First-principles data

[r2SCAN+rVV10] C13H16ClCuN3O3 (space group P-1): nearest neighbours (H–Cl) = 2.11 Å
[r2SCAN] Ga2AuMgLa (space group Imm2, No. 44): nearest neighbours (Au–Ga) = 2.56 Å, nearest neighbours (Mg–Au) = 2.65 Å, nearest neighbours (Ga–Ga) = 2.67 Å, nearest neighbours (La–Ga) = 3.28 Å
[r2SCAN+rVV10] C12H8N2O6S (space group Pmn21): nearest neighbours (C–H) = 1.08 Å, nearest neighbours (O–N) = 1.23 Å, nearest neighbours (C–C) = 1.39 Å, nearest neighbours (O–S) = 1.44 Å
[r2SCAN] Y2Ir5SnSi2 (space group P4/mbm): nearest neighbours (Ir–Si) = 2.43 Å, nearest neighbours (Y–Si) = 2.77 Å, nearest neighbours (Ir–Sn) = 2.84 Å
[r2SCAN] SnAl3In2Sr5 (space group P-6m2, No. 187): nearest neighbours (Al–Al) = 2.76 Å, nearest neighbours (In–Al) = 2.84 Å, nearest neighbours (Sr–In) = 3.33 Å, nearest neighbours (Sr–Sn) = 3.39 Å
[r2SCAN] TiCu4Te4 (space group I-42m, No. 121): nearest neighbours (Cu–Te) = 2.55 Å, nearest neighbours (Ti–Te) = 2.64 Å
[r2SCAN] LuGd2SbO7 (space group Imma, No. 74): nearest neighbours (Sb–O) = 1.97 Å, nearest neighbours (Lu–O) = 2.18 Å, nearest neighbours (Gd–O) = 2.24 Å
[r2SCAN] YRh4Ga2 (space group Pnma): nearest neighbours (Rh–Ga) = 2.40 Å, nearest neighbours (Y–Rh) = 2.78 Å
[r2SCAN] AlFe14W (space group P4/mmm, No. 123): nearest neighbours (Fe–Fe) = 2.48 Å, nearest neighbours (Fe–Al) = 2.52 Å, nearest neighbours (W–Fe) = 2.52 Å
[r2SCAN] Ta3TiSc4N8 (space group R-3m, No. 166): nearest neighbours (Ti–N) = 2.17 Å, nearest neighbours (Ta–N) = 2.18 Å, nearest neighbours (Sc–N) = 2.22 Å
[r2SCAN+rVV10] AgBaSeI (space group R-3m, No. 166): nearest neighbours (Ag–Se) = 2.73 Å, nearest neighbours (Ba–Se) = 3.26 Å, nearest neighbours (Ba–I) = 3.38 Å
[r2SCAN+U] Ba2Co(AsO4)2 (space group P-1): nearest neighbours (As–O) = 1.68 Å, nearest neighbours (Co–O) = 2.06 Å, nearest neighbours (Ba–O) = 2.63 Å
[r2SCAN] RhSb2O6 (space group P42/mnm): nearest neighbours (Sb–O) = 2.04 Å, nearest neighbours (Rh–O) = 2.06 Å
[r2SCAN] Sn7Ru2La3 (space group Cmmm, No. 65): nearest neighbours (Ru–Sn) = 2.58 Å, nearest neighbours (La–Sn) = 3.33 Å
[r2SCAN] Au7Zn2Al (space group P3m1): nearest neighbours (Au–Zn) = 2.54 Å, nearest neighbours (Au–Al) = 2.59 Å, nearest neighbours (Au–Au) = 2.81 Å
[r2SCAN+rVV10] BeCeBaSe4 (space group P2_1/m, No. 11): nearest neighbours (Be–Se) = 2.21 Å, nearest neighbours (Ce–Se) = 2.92 Å, nearest neighbours (Ba–Se) = 3.23 Å